DFT results

Compound  Space group  Functional  Result
TiTaNb₅Ru₇  Amm2, orthorhombic  LDA  mean density of states in a window of roughly ±0.4 eV centred on EF 0.863 states/eV per atom
Ag₆TiCr₂F₁₈  P3̄m1, trigonal  PBE+U  net magnetic moment μ 0.15 μ_B/atom